DFT results

Ca4InPb3 (space group Im-3m) was studied in r²SCAN, where its net magnetic moment equals 0.0 μB per atom.